First-principles data

| Formula | Symmetry | Method | Real permittivity ε′ at 633 nm | Absorptive part ε_2 of the complex permittivity for 633 nm light |
|---|---|---|---|---|
| Zn₂Ag₃Mg₄ | C2/m, No. 12 | r²SCAN | -23 | 22 |
| ZrCu2Cd | Fm-3m | r²SCAN | -1.2 | 10 |
| In₆IrCa | P4/mmm, No. 123 | r²SCAN | 3.2 | 24 |
| MgCa₂Sr₃ | Cmmm, No. 65 | r²SCAN | -6.7 | 4.5 |
| Y6Sn2SbSe3 | C2/m | r2SCAN+rVV10 | 6.6 | 11 |
| InY₈Sb₃Te₄ | R3̄m, No. 166 | r2SCAN+rVV10 | 6.8 | 6.4 |
| ZnAuCaGe₂ | I4̄m2, No. 119 | r²SCAN | 0.76 | 16 |
| Zn₄Au₂Hf₃ | C2/m, No. 12 | r²SCAN | -1.4 | 23 |
| MgNb2Pd9 | P4/mmm | r²SCAN | 5.7 | 42 |
| ZnCu₄Ir | Cmmm, No. 65 | r²SCAN | -4.5 | 26 |
| CuIr₃Rh₄ | C2/m, No. 12 | r²SCAN | -35 | 39 |
| Ta2N | P-31m | r²SCAN | 6.8 | 24 |
| GaMoTaC | P3̄m1, No. 164 | r²SCAN | 0.05 | 15 |
| Zn₃Ba₂ | Cmcm, No. 63 | r²SCAN | -11 | 7.7 |
| LuPtIn | P-62m | r²SCAN | 5.0 | 17 |
| Ti2CAs | P63/mmc | r²SCAN | 3.8 | 17 |
| V7Ru | Im-3m | r²SCAN | 1.6 | 30 |
| LaRhAl3 | I4mm | r²SCAN | -5.8 | 15 |
| Rh₁₂TaSc₃ | P4/mmm, No. 123 | r²SCAN | -14 | 24 |
| V4W3Rh | Pmmm | r²SCAN | -8.5 | 30 |
| InAg₂La₃ | P4/mmm, No. 123 | r²SCAN | -4.0 | 15 |
| AuNi₄Hf | F4̄3m, No. 216 | r²SCAN | -11 | 24 |
| Ca2NiSn3 | Cm | r²SCAN | -0.63 | 21 |
| In₄PtRhLa₂ | Amm2, No. 38 | r²SCAN | 3.4 | 23 |